* B1 zirconium(IV) carbide, +2.4% biaxial strain in the (110) plane: DFT (PBE) electronic density of states near the Fermi level (within about 0.2 eV) 0.155 states/eV per atom, mean Fermi velocity ⟨v_F⟩ 5.422 10⁵ m/s